Simulation summary

Formula; Space group; System; Method; Remark; Result
theta-Al2O3; -; F incorporated on the O sublattice, charge 0, spin 1/2, on the O site with 3 Al at a mean 1.79 Å, about Cs symmetry, nucleus: Al with 3 O at 1.75 to 1.81 Å and 1 F at 1.97 Å, with the most spin, mean of 2 alike; PBEsol on HSE06 geometries; "this charge is never the stable one; the isotropic part lacks core polarization"; "²⁷Al Fermi contact coupling A_iso 518 MHz; axial part b of the aluminum-27 hyperfine interaction (A∥ = A_iso + 2b) 23.9 MHz"
[Si(C6H4O2)2(OH)]- in aqueous media; -; "trigonal bipyramidal, singlet, ligand bound by 4 phenolic O; ligand, in any protonation state: catecholate"; ωB97M-V/SMD//B3LYP-D4 with 12 explicit outer waters; -; total charge on the outer waters from IAO population analysis -0.20 e
m-HfO2; -; Sn incorporated on the Hf sublattice, neutral charge state; r2SCAN; -; "on-site spring constant k_min of tin in the most compliant direction 20.5 eV/Å²; intermediate principal value of the onsite force-constant tensor Φ_ii of the tin atom 24.3 eV/Å²; on-site force constant of Sn along the stiffest direction 26.0 eV/Å²"
monoclinic ZrO2(-111), hydroxylated (4.5 bridging OH per nm²); -; "reaction O-H* + Ru(tmm)(CO)3 → O-Ru(CO)3(tmm·H)* (Ru(tmm)(CO)3 = tricarbonyl(trimethylenemethane)ruthenium) at a full inhibitor layer of acetylacetone (enol) (bound by Hacac + OH* → C5H7O2* + H2O; 3.0 per nm²), less one molecule per cell,, in-plane cell area 1.33 nm²"; r²SCAN+rVV10; the reference layer relaxed to a lower form; "d_TS(H–C), reacting atoms 1.25 Å; d_TS(Ru–O), reacting atoms 3.06 Å; d_TS(O–H), reacting atoms 1.46 Å; d_TS(Ru–C), reacting atoms 2.64 Å"
CF3(ads) → CF2(ads) + F(ads) on the Rh(111) surface; -; -; optB88-vdW//rev-vdW-DF2; the same calculation in rev-vdW-DF2 missed its lab check; reaction barrier measured from the adsorbed reactant 0.34 eV
thermal ALD of WSi2 on Si-terminated tetragonal WSi2(112) using WCl5, SiH4 and H2 in sequence; -; doses: 10 Pa for 2 s then 100 Pa for 10 s then 100 Pa for 10 s, with 5 s purges; a mean-field microkinetic model on RPBE//rev-vdW-DF2 (worse than guessing on published processes); "this model missed its lab check; some by-products' volatility is assumed; saturation is unsure, as dense layers rebuild the surface; no growth of WSi2; that may be false, as this functional puts deposition too far uphill; not yet steady"; "net number of Si atoms deposited per unit area per cycle at 100 °C -0.019 atoms/nm²; net number of W atoms deposited per unit area per cycle at 100 °C 0.00 atoms/nm²; net number of Si atoms deposited per unit area per cycle at 200 °C 0.00 atoms/nm²; net number of W atoms deposited per unit area per cycle at 200 °C 0.00 atoms/nm²"
cristobalite-like GeSe2; #122; Ta incorporated on the Ge sublattice, best-case growth conditions for incorporation, μ_Ta = -1.97 eV and μ_Ge = -0.06 eV with the elemental standard states as zero; r²SCAN+rVV10 with HSE06 band edges; "an unsure finite-size correction; not checked against measurements"; "ΔE_f(q = -4) with the Fermi energy at the VBM 10.02 eV; ΔE_f(q = -5) with the Fermi energy at the VBM 12.61 eV"
the second intermediate in the aqueous cleavage of the Ge-Si bond of GeH(OH)2-SiH3 (a cluster model of SiGe) by HF; -; "3 further explicit waters, etchant at 1 mol/L, associative path; at this point: with the bond broken and a new group on the center"; ωB97M-V/SMD//B3LYP-D4; -; "central Ge atomic charge (IAO) 1.57 e; IAO charge on the leaving Si -0.19 e; Ge-F WBO (newly formed bond) 0.61"
elementary step Si2H6_ad → 2 SiH3_ad on Mo(110) with a Cl precoverage of 8.9 × 10¹⁴ atoms/cm²; -; slab cell with a surface area of 1.12 nm²; harmonic transition-state theory on optB88-vdW//rev-vdW-DF2; "the same calculation in rev-vdW-DF2 missed its lab check on clean surfaces' barriers; the layer rearranges into a higher form than its reference, and a lower one may exist; only an estimate, as no saddle converged"; "log10 of the site-normalized backward rate constant in s⁻¹ at unit coverages, 300 °C 6.9; log10 of the reactive sticking coefficient at 300 °C, neglecting site blocking by the layer -16.3"
densified amorphous SiO2; -; reaction Si-O + HF → Si-F + H-O of one molecule with one Si-O bond, at one 1.63 Å bond picked as typical, with the attacked Si bonded to 4 O, and the leaving O to 2 Si at an angle of 148° to the bond; PBE0-D3(BJ) on r²SCAN+rVV10 geometries; "the same calculation in r2SCAN+rVV10 missed its lab check on reaction energies; the glass is a bond-switching model"; E(product) − E(empty glass) − E(free molecule) 0.51 eV
an adlayer of TiCp on Si-terminated C49-TiSi2(021) (axes a < c < b); -; 1.9 nm² cell; rev-vdW-DF2; -; "work function Φ at 2.1 nm⁻² 4.23 eV; Δq_Bader per adsorbate (mean, negative for electron gain) at 2.1 nm⁻² 0.73 e; work function Φ at 2.6 nm⁻² 3.98 eV; Δq_Bader per adsorbate (mean, negative for electron gain) at 2.6 nm⁻² 0.69 e; work function Φ at 3.2 nm⁻² 3.77 eV; Δq_Bader per adsorbate (mean, negative for electron gain) at 3.2 nm⁻² 0.65 e"
the reaction SiCl2N(C(CH3)(NCH3))(CH3)* → SiClN(C(CH3)(NCH3))(CH3)* + Cl* on Sc/Si-terminated ScSi(010) (axes c < a < b); -; -; harmonic transition-state theory on optB88-vdW//rev-vdW-DF2; the same calculation in rev-vdW-DF2 missed its lab check on barriers; "decadic logarithm of the forward rate coefficient in s⁻¹ at 200 °C 10.9; decadic logarithm of the forward rate coefficient in s⁻¹ at 300 °C 11.1; decadic logarithm of the forward rate coefficient in s⁻¹ at 400 °C 11.3"
amorphous Ga-Zn oxide (Ga:Zn = 1:5); -; "O atom (neighbours Ga at 1.90 Å (which has 4 O), Zn at 1.96 Å (4 O), Zn at 2.04 Å (4 O), Zn at 2.05 Å (4 O); 2.46 Å from the defect) at interstitial H (charge -1; as H on metal; nearest metals Ga at 1.6 Å, Zn at 2.0 Å, Zn at 2.8 Å, Zn at 2.9 Å and Zn at 3.1 Å)"; HSE06 ΔSCF on r²SCAN geometries; "not checked against measurements; a learned potential made the glass; usually not the lowest form at this charge; includes a lasting rearrangement of the glass; without the cell's charged background, about 0.2 eV higher per unit of positive charge"; O 1s core-level binding energy shift relative to the O average in the defect-free film 0.14 eV
TiCl4 + CH3OH → Ti(CH3O)Cl3 + HCl protolysis transition state in the gas phase; -; reaction path with 2S+1 = 1; ωB97X-D3(BJ); -; "imaginary frequency magnitude 842 cm-1; total Hirshfeld charge of the reactant 1 fragment -0.10 e"
gaseous ReCl; -; name: rhenium monochloride; ωB97M-V//ωB97X-D3(BJ); -; "Re 6s character of the excess-electron orbital in the relaxed anion 78 %; Re 5d character of the excess-electron orbital in the relaxed anion 15 %; excess-electron orbital weight outside the occupied free-atom shells (relaxed anion) 4 %; root-mean-square orbital radius r_rms of the excess electron (relaxed anion) 2.1 Å"
(40-43) twin plane in WC-type WC; -; -; r2SCAN; not checked against measurements; "work of decohesion to relaxed, pristine free surfaces 4.35 J/m2; work of separation of the perfect crystal along the grain boundary planes 8.02 J/m2"